low-density a-InGaZnO4 (ρ = 5.24 g/cm³), O atom (neighbours Ga at 1.92 Å (which has 4 O), In at 2.16 Å (4 O), In at 2.37 Å (6 O), Zn at 2.37 Å (4 O); 2.19 Å from the defect) at an O vacancy (charge +2; the missing O was bonded to 1 In and 2 Ga; nearest metals Ga at 1.9 Å, Ga at 2.0 Å, In at 2.6 Å, In at 3.0 Å and Zn at 3.5 Å); HSE06 ΔSCF on r2SCAN geometries (remark: not checked against measurements; a learned potential made the glass; without the cell's charged background, about 0.2 eV higher per unit of positive charge); O 1s BE shift vs. mean O BE of the defect-free film: 0.61 eV